First-principles data

Task: estimate the r2SCAN meta-GGA result for TiVWFe5Co4 [P1] (remark: doubtful: it includes the strain energy of another functional's geometry).
Answer: formation energy per atom 0.1 eV atom⁻¹

Q: What does PET-OMat-S (machine-learned potential) give for Y5Te [P4/mmm]?
A: The formation energy per atom is -0.4 eV atom⁻¹.

Task: estimate the r2SCAN+D3(BJ) result for La2TiZnBiAsO2 [I212121] (remark: doubtful: it includes the strain energy of another functional's geometry).
Answer: formation energy per atom -2.0 eV atom⁻¹

Task: estimate the r2SCAN meta-GGA result for Ta2V4RhNi [Pm].
Answer: formation energy per atom -0.2 eV atom⁻¹

Task: estimate the r2SCAN meta-GGA result for HfZrTa4Mo2C6 [Pm].
Answer: formation energy per atom -0.6 eV atom⁻¹

Task: estimate the r2SCAN meta-GGA result for W3Ni2N [P4132].
Answer: formation energy per atom -0.2 eV atom⁻¹

Task: estimate the DFT-LDA result for MgScRhPt [F-43m] (remark: doubtful: it includes the strain energy of another functional's geometry).
Answer: formation energy per atom -0.9 eV atom⁻¹

Q: What does r2SCAN meta-GGA give for Cr16CoNi [C2/m] (remark: doubtful: the run may have ended in a false, metastable or unconverged electronic or spin state)?
A: The formation energy per atom is 0.3 eV atom⁻¹.

Task: estimate the PET-OMat-S (machine-learned potential) result for Sc3Rh2 [P-3m1].
Answer: formation energy per atom -0.8 eV atom⁻¹

Q: What does MACE-MPA-0 (machine-learned potential) give for ZrTi2N3 [P-62c]?
A: The formation energy per atom is -1.4 eV atom⁻¹.

Task: estimate the DFT-LDA result for Rb2MgFeH6 [P-3m1].
Answer: formation energy per atom -0.4 eV atom⁻¹

Q: What does DFT-LDA give for Fe5Ge3 [Im-3m] (remark: doubtful: it includes the strain energy of another functional's geometry)?
A: The formation energy per atom is -0.1 eV atom⁻¹.

Q: What does r2SCAN meta-GGA give for HgZn4S2Te3 [Cm]?
A: The formation energy per atom is -0.6 eV atom⁻¹.

Task: estimate the HSE06 hybrid DFT result for YLuSc2InN5 [C2].
Answer: formation energy per atom -1.5 eV atom⁻¹

Task: estimate the mBEEF result for CsRbY2Se4 [P-6m2] (remark: doubtful: it includes the strain energy of another functional's geometry).
Answer: formation energy per atom -2.0 eV atom⁻¹

Task: estimate the DFT (PBEsol) result for TiV3Ru8Ni4 [I4/mmm].
Answer: formation energy per atom -0.2 eV atom⁻¹